Computed values

Tl5AsTe [P21/m] by r2SCAN+rVV10 => states at the Fermi level per eV per atom of its element (Tl 6s) 0.027, states at the Fermi level per eV per atom of its element (Tl 6p) 0.10, states at the Fermi level per eV per atom of its element (As 4s) 0.021, states at the Fermi level per eV per atom of its element (As 4p) 0.37, states at the Fermi level per eV per atom of its element (Te 5s) 0.016, states at the Fermi level per eV per atom of its element (Te 5p) 0.086
C13H10O3 [P-1] by r2SCAN+rVV10 => calculated least direct gap 3.06 eV